We ran HSE06+SOC on the Si0.6875Ge0.3125/Si0.46875Ge0.53125 interface, (001) orientation, at the in-plane lattice constant of Si and found that its conduction band offset ΔE_c (positive if lower in Si0.6875Ge0.3125) is 0.087 eV, its valence band offset ΔE_v (positive if lower in Si0.46875Ge0.53125) is -0.225 eV, its calculated band gap of Si0.6875Ge0.3125 is 0.896 eV and its calculated band gap of Si0.46875Ge0.53125 is 0.758 eV.
When Cmcm ZrSi2(010) on Pm-3m BaSnO3(100) is calculated with r²SCAN+rVV10 (remark: this method failed a lab check: work of separation), the work of separation is 2.68 J/m^2.
When the ML PtS2/Pd (110) interface is calculated with r²SCAN+rVV10 with HSE06 band edges (remark: this method failed a lab check: a barrier's change between two contacts, against spectra), the n-type Schottky barrier is 1.208 eV and the p-type Schottky barrier is 1.442 eV.
We ran r²SCAN on the VCoSi/CdSe (10-10) metal-semiconductor junction and found that its interface energy E_int is 1.42 J/m^2.